Computed values

LAK on r2SCAN geometries gives V-doped 4H-SiC (P6₃mc, 1.3×10²¹ cm⁻³, 2.78% of Si sites substituted) (charge-neutral periodic doping, quasicubic site bonded to 4 carbon atoms, cell fixed to the undoped r2SCAN lattice, dopant site symmetry m, no spin-orbit interaction) (remark: not checked against measurements; another form is close in energy, and other methods may prefer it) a total spin moment per impurity of 1 μ_B, a local magnetic moment of V of 0.99 μ_B and a spin moment on the atoms adjacent to V of -0.09 μ_B.
RPBE//rev-vdW-DF2 predicts that Ti(N(CH3)2)4 adsorbed on the Si/Ti-terminated (0001) surface of Ti5Si3 (remark: the same calculation in rev-vdW-DF2 missed its lab check) has an energy of adsorption (negative = exothermic) of -0.52 eV and a formation energy taking Ti(s), CH4(g), NH3(g) and H2(g) as the reference states of 7.21 eV.
optB86b-vdW on r2SCAN geometries predicts that vacancy-mediated tin diffusion in Ni2Al3 in P-3m1, No. 164 (initial configuration Sn on Ni site plus V(Ni), ground-state pair has Sn shifted to the Al site) (remark: not checked against measurements; an upper bound; activation energies built on it missed their lab check) has an in-plane migration barrier, (001) plane of 2.48 eV, an upper bound on the migration barrier for three-dimensional diffusion of 2.80 eV and a peak energy of the highest impurity–vacancy exchange step, measured from the most strongly bound impurity–vacancy pair of 1.93 eV.
r2SCAN meta-GGA predicts that an excess carbon atom in a-Ti42C17N41 (single model, transition state limiting the easiest long-range path, neighbours N (1.37 Å), Ti (2.12 Å), Ti (2.16 Å), Ti (2.68 Å), ZPE not included) (remark: not checked against measurements; one hop may have a higher saddle; an unconverged hop may be higher; exchange with the host's own atoms wasn't searched, and may be easier; for H in metallic glasses such barriers are mostly above the measured ones; a learned potential made the glass) has a Q_perm per atom, from diamond of 3.08 eV.
r2SCAN+rVV10 predicts that Hf_{Sb} in orthorhombic antimony selenide in Pnma, No. 62 (substitutional on Wyckoff letter c (multiplicity 4), selenium coordination number 5, mean neighbour distance 2.84 Å) has a closest hafnium–selenium distance, charge state +1 of 2.67 Å, an off-centre displacement of the Hf atom at charge +1 of 0.26 Å, a closest hafnium–selenium distance, charge state -1 of 2.74 Å and an off-centre displacement of the Hf atom at charge -1 of 0.40 Å.
HSE06 on r2SCAN geometries predicts that C substituting for Ge at the Lomer dislocation in germanium in Fd-3m, No. 227 (Burgers vector 1/2⟨110⟩, line along ⟨110⟩, glide plane (001), core structure: 5/7 ring, one defect per 16.1 Å of line) (remark: the same calculation in r2SCAN missed its lab check in Si; an electronic state is unsure; the crystal between the cell's cores is strongly sheared) has a binding energy to the dislocation (positive = attractive) at a Fermi level 0.05 eV above the VBM of 1.65 eV and a binding energy to the dislocation (positive = attractive) at a Fermi level 0.14 eV above the VBM of 1.65 eV.
ωB97X-D3(BJ) predicts that the gas-phase protolysis Pt(CH3)2(cod) + HBr → Pt(CH3)(cod)Br + CH4 (cod: 1,5-cyclooctadiene) has an entropy of activation at 298 K and 1 bar (singlet pathway, from separated reactants) of -150.7 J/(mol K) and a zero-point vibrational energy contribution to the enthalpy of activation from separated reactants along the singlet path of 2.0 kJ/mol.
RPBE predicts that Ru diffusion along the Ir Σ5(001) twist GB (fcc) (remark: the same calculation in r2SCAN missed its lab check; not relaxed in its magnetic state) has a change in diffusion activation energy from bulk to boundary (direction of lowest activation energy) of -1.71 eV and a lowest grain-boundary diffusion activation energy relative to bulk, including the segregation energy of -1.75 eV.
LDA on r2SCAN+rVV10 geometries gives a substrate-free ultrathin HfO2 film (polar orthorhombic Pmn21 parent phase, (100) orientation, 8 cation layers) (hkl in the 3.4 × 5.1 × 3.8 Å cell setting, 2 H2O/39 Å² adsorbed on each face) (remark: the same calculation in r2SCAN+rVV10 missed its lab check) a surface energy (mean of both faces, relative to the crystal and free H2O at 0 K) of 0.24 J/m2 and an energy of adsorption on the initially bare film, per H2O (negative when energetically favoured) of -2.212 eV.
DFT (PBEsol) predicts that ruthenium in Fm-3m, No. 225 (strained along the (100) plane normal, no lateral cell relaxation) (remark: past the first instability in r2SCAN) has a true tensile stress σ at ε = 9% of 36.2 GPa, a true tensile stress σ at ε = 12% of 44.0 GPa, a true tensile stress σ at ε = 15% of 50.2 GPa, a true tensile stress σ at ε = 18% of 54.7 GPa, a true tensile stress σ at ε = 21% of 57.6 GPa and a true tensile stress σ at ε = 24% of 59.0 GPa.
rev-vdW-DF2//r2SCAN+rVV10 gives the reaction SiH4 → SiH3* + H* (dissociative adsorption) on adsorbate-free Au(111) (in-plane supercell area 1.16 nm²) (remark: r2SCAN+rVV10 missed its lab check on barriers) an activation energy from the adsorbed state of 0.51 eV, a TS energy vs. separated reactants of 0.28 eV, a reverse barrier height Eb,rev of 0.43 eV and an effective energy barrier (largest climb from any state to any later state on the path) of 0.51 eV.
transition-state theory with Eckart tunneling on PBE0-D3(BJ)//ωB97X-D3(BJ) predicts that the vapor-phase conversion of GaH2(C2H5) and SiH4 into GaH3 and SiH3CH2CH3 by exchange of ligands (remark: not checked against measurements) has a common logarithm of the high-pressure limiting rate coefficient in cm³ molecule⁻¹ s⁻¹ at 100 °C of -27.9, a common logarithm of the high-pressure limiting rate coefficient in cm³ molecule⁻¹ s⁻¹ at 200 °C of -24.9, a common logarithm of the high-pressure limiting rate coefficient in cm³ molecule⁻¹ s⁻¹ at 300 °C of -22.9 and a common logarithm of the high-pressure limiting rate coefficient in cm³ molecule⁻¹ s⁻¹ at 400 °C of -21.4.
PBEsol + harmonic transition-state theory on rescaled r2SCAN geometries and vibrations predicts that S migration by the interstitial mechanism in Ni3Si in Pm-3m (under 1 bar each of H2S and H2, as if the solution stayed dilute and no compound formed) (remark: not checked against measurements; the small cell strains the interstitial, raising its energy; the small cell strains the saddle, raising its energy; one hop wasn't confirmed by a DFT saddle, so a barrier may be higher) has a log10 P (permeability in atoms/m/s, T = 100 °C) of -41.1, a log10 P (permeability in atoms/m/s, T = 400 °C) of -13.9 and a log10 P (permeability in atoms/m/s, T = 800 °C) of -1.2.
HSE06 hybrid DFT gives oxygen vacancy with incorporated nitrogen near the interface between amorphous HfO2 and the amorphous SiO2 beneath it (d_int = 5.5 Å (in a-HfO2, from interface #1)) (remark: one site in one model; a lower structure may be missing; not checked against measurements) a detachment energy of nitrogen as a free atom when the Fermi level lies at midgap of amorphous HfO2 of 3.76 eV.
r2SCAN meta-GGA gives the Si_{Ga}–Si_{Ga} complex in 3C-gallium phosphide (charge 0, atom: Si with 4 P at 2.27 to 2.56 Å and 1 Si at 2.54 Å, part of the defect) a ground-state Bader charge of Si of 1.65 e.
HSE06 hybrid DFT gives the H_{i}–Mg_{B} complex in hexagonal boron nitride (at the measured lattice, charge +1, spin 1/2, about C1 symmetry, nucleus: Mg with 4 N at 1.96 to 2.12 Å and 1 H at 2.12 Å, part of the defect, 2.0 Å from the atom with the most spin) a ²⁵Mg nuclear quadrupole coupling constant of -12.0 MHz, an electric field gradient asymmetry parameter of 0.49, a Voronoi spin population of the atom of 0.000 electrons, a local s-channel spin population (PAW-sphere projection) of -0.003 electrons and an atomic d spin population ρd (PAW sphere) of 0.003 electrons.